DFT results

1. Y2CoSe2F4 (Cm): r2SCAN+rVV10 E_f -3.12 eV atom⁻¹
2. Nb2V10Au3Hg (2 0 1) surface (Pmmm): DFT (PBEsol) work function 3.94 eV
3. MgGeBi2 (P-4m2): r2SCAN+rVV10 cell volume per atom 28.2 Å³/atom
4. ZnNiSb2O5 (P21/c): r2SCAN+U+rVV10 (remark: the magnetic order is undecided) magnetization M 0.11 Bohr magnetons per atom
5. HfTaOs4Al2 (1 1 1) surface (P4/mmm): r2SCAN meta-GGA work function 4.32 eV
6. Cd8O7Te (3 1 1) surface (Fm-3m): r2SCAN meta-GGA (remark: perhaps lowered by a distortion) specific surface energy 0.13 J/m2
7. YRu2O6 (P-31m): r2SCAN meta-GGA cell volume per atom 12.4 Å³/atom
8. Zr9C (C2/m): r2SCAN meta-GGA magnetization M 0.00 Bohr magnetons per atom
9. Sc2V3Sb4 (P21/m): r2SCAN+rVV10 E_f -0.62 eV atom⁻¹
10. CaAg2F8 (P4/mcc): r2SCAN meta-GGA calculated band-gap energy 1.79 eV
11. LuCr2Mo5O12 (R3): r2SCAN+U energy by which FM order is favored over the best competing order -157 meV per magnetic atom
12. Ruddlesden–Popper Sr3Fe2O5F2: r2SCAN meta-GGA rigidity modulus 48 GPa, Young's modulus (Y) 127 GPa
13. SbAsS3 (P21/c), start: r²SCAN: G0W0@r2SCAN lowest direct r2SCAN+G0W0 bandgap 3.18 eV, energy of the minimum direct gap above Eg in r²SCAN-based G₀W₀ 0.16 eV
14. Bi2Fe2O5 (Ima2): r2SCAN+U+rVV10 ρ 7.75 g/cm^3
15. GaGe3N5 (C2/m): r2SCAN meta-GGA cell volume per atom 12.9 Å³/atom
16. NiScSbO5 (Cc): r2SCAN+U cell volume per atom 11.6 Å³/atom
17. CuGa2RhS5 (P1): r2SCAN meta-GGA cell volume per atom 19.4 Å³/atom
18. BiGaO2(CO3) (P21/c): r2SCAN+rVV10 calculated minimum direct band gap 4.18 eV
19. YScZrO5 (P-1): r2SCAN meta-GGA cell volume per atom 12.7 Å³/atom
20. Lu6Mo2CrFe9 (P-3m1): r2SCAN meta-GGA E_f 0.00 eV atom⁻¹
21. NaCuVF7 (C2/c): r2SCAN+U rigidity modulus 20 GPa, Young's modulus (Y) 53 GPa
22. AuSe3 (P2/c), spin polarization neglected: optB86b-vdW cell volume per atom 23.8 Å³/atom
23. NaBi2InSe4 (01-15) surface (R-3m): r2SCAN+rVV10 specific surface energy 0.44 J/m2
24. BaYZrPdAu (I4/mmm): r2SCAN meta-GGA magnetization M 0.00 Bohr magnetons per atom
25. TaMn2Fe6 (02-21) surface (R-3): r2SCAN meta-GGA specific surface energy 2.45 J/m2
26. Nb3Cu (Pm-3n): r2SCAN meta-GGA ρ 8.55 g/cm^3, decomposition energy ΔEd (compound minus competing phases) 75 meV atom⁻¹, E_coh per atom 5.73 eV atom⁻¹, total density of states (TDOS) at EF 1.29 per eV per atom
27. LuCr2Zn4 (I4/mmm), (001) surface: r2SCAN meta-GGA work function 3.61 eV
28. TiNb3Fe4Al16 (P4/mmm): DFT (PBEsol) cell volume per atom 14.4 Å³/atom
29. K13Fe17O32 (I-4): r2SCAN+U E_f -1.74 eV atom⁻¹
30. Mn4O5(OH)3 (P1): r2SCAN+U bulk modulus 162 GPa
31. Os2FeAl (P-3m1): r2SCAN meta-GGA rigidity modulus 125 GPa, Young's modulus (Y) 324 GPa
32. strontium hexafluorosilicate (R-3): G0W0 with the Bethe-Salpeter equation (from r2SCAN) lowest zero-momentum exciton energy EX (G0W0/BSE) 11.24 eV, calculated Eb of the optical-gap exciton 1.75 eV